DFT results

| Crystal | System | Method | Remark | LDOS at EF (cation plane 7) [per eV per cation] | LDOS at EF (cation plane 8) [per eV per cation] |
|---|---|---|---|---|---|
| Au/o-HfO₂/Au stack in short circuit ((001)-oriented Pca2_1 film, (111)-oriented metal) | 8 cation planes thick, fcc Au strained to fit the film, abrupt single-domain model, polarization counted from cubic fluorite, planes counted from the interface that the polarization points away from | r2SCAN+rVV10 | not checked against measurements; an electrode reconstructed | 0.0031 | 0.057 |